| Crystal | Space group | Method | Average volume per atom [A^3/atom] |
|---|---|---|---|
| Ba₄SSe₃ | #47 | rMS-RPBEl | 37 |